Calculated properties

With GGA-PBEsol, we obtain for RbTlZn2Sb2 (11-20) (P-3m1, no. 164) (9.0-Å-thick slab) a conduction band minimum below the vacuum level of 3.17 eV.
Calculations on LiAgC2 (11-20) (P-6m2, no. 187) (9.4-Å-thick slab) with HSE yield a conduction band minimum below the vacuum level of 4.01 eV.
Calculations on K3BP2 (110) (C2/c, no. 15) (12.3-Å-thick slab) with r²SCAN yield a conduction band minimum below the vacuum level of 1.12 eV.
With HISS, we obtain for Bi2SSe2 (001) (Pnma, no. 62) (5.8-Å-thick slab) a conduction band minimum below the vacuum level of 4.39 eV.
Calculations on a nanosheet of LaTlI (P-3m1, no. 164) (2-layer) with EV93 yield a conduction band minimum below the vacuum level of 3.20 eV.
Calculations on Sr2HfTe4 (010) (Pbam, no. 55) (13.1-Å-thick slab) with TASK yield a conduction band minimum below the vacuum level of 2.92 eV.
Calculations on the (110) surface of SrHN (Pnma) (10.4 Å film) with SG4 yield a conduction band minimum below the vacuum level of 1.35 eV.
With GGA-PBEsol, we obtain for Ca2SF2 (11-20) (P-3m1, no. 164) (9.7-Å-thick slab) a conduction band minimum below the vacuum level of 1.52 eV.
Calculations on RbFeMo2O8 (10-10) (P-3, no. 147) (4.9-Å-thick slab) with AM05 (remark: not the ground state) yield a conduction band minimum below the vacuum level of 5.97 eV.
With MGGAC, we obtain for a sheet of Sb4STe5 a conduction band minimum below the vacuum level of 4.05 eV.
With HSE, we obtain for Tl2SeCl2Br4 (101) (I4/m, no. 87) (17.4-Å-thick slab) a conduction band minimum below the vacuum level of 4.47 eV.
Calculations on Rb5H3Cl2 (010) (C2/m, no. 12) (8.7-Å-thick slab) with HSE (remark: doubtful: the cells may differ in a second way, such as a distortion that only some of them made, so their differences needn't come from the stated change) yield a conduction band minimum below the vacuum level of 0.70 eV.